Simulation summary

Fe3NiSi2 [Amm2] was studied in GGA-PBE (remark: doubtful: it includes the strain energy of another functional's geometry), where its energy of mixing ΔE<sub>mix</sub> (reference states: Fe<sub>2</sub>Si and Ni<sub>2</sub>Si, both in space group I4/mmm) equals 31.28 meV/atom.